Simulation summary

InAlO3 (space group R32), +0.75% uniaxial strain along [0001] / HSE06@PBE / calculated E<sub>g</sub>: 4.2 eV